Compound  Case  Theory  Remark  Bader effective charge of the P being attacked [e]  net Bader charge on the departing O [e]  QTAIM charge of the molecule's Br atom [e]  net Bader charge on the transferring H [e]
borophosphosilicate glass with three B and two P to 14 Si (modelled as Si28B6P4O75)  reaction P-O + HBr → P-Br + H-O of one molecule with one P-O bond, at one 1.58 Å bond picked as typical, with the attacked P bonded to 4 O, and the leaving O to 1 B and 1 P at an angle of 140° to the bond, in the product  r2SCAN+rVV10  the glass is a bond-switching model; other bonds change too  3.40  -1.43  -0.35  0.64